DFT results

According to DFT (r2SCAN), monoclinic Ca2AuP in P21/m has an electron density of states mass of 0.73 m_e, an effective density of conduction states at 300 K of 1.6e+19 per cm³, a distance to the next conduction band of 0.35 eV, a hole mass of 0.63 m_e, a hole density of states mass of 1.2 m_e and an effective density of valence states at 300 K of 3.3e+19 per cm³.
According to DFT (r2SCAN), rhombohedral Ag3InF6 in R-3c has an electron density of states mass of 0.47 m_e, an effective density of conduction states at 300 K of 8.1e+18 per cm³, a distance to the next conduction band of 3.51 eV, a hole mass of 16 m_e, a hole density of states mass of 17 m_e and an effective density of valence states at 300 K of 1.8e+21 per cm³.
At the DFT (r2SCAN) level, rhombohedral BiMg2GaO6 in R3 shows an electron density of states mass of 0.38 m_e, an effective density of conduction states at 300 K of 5.8e+18 per cm³, a distance to the next conduction band of 4.93 eV, a hole mass of 3.2 m_e, a hole density of states mass of 9.0 m_e and an effective density of valence states at 300 K of 6.8e+20 per cm³.
At the r²SCAN+rVV10 level, monoclinic Fr5H3Br2 in C2/m shows an electron density of states mass of 0.99 m_e, an effective density of conduction states at 300 K of 2.5e+19 per cm³, a distance to the next conduction band of 0.26 eV, a hole mass of 4.5 m_e, a hole density of states mass of 5.7 m_e and an effective density of valence states at 300 K of 3.4e+20 per cm³.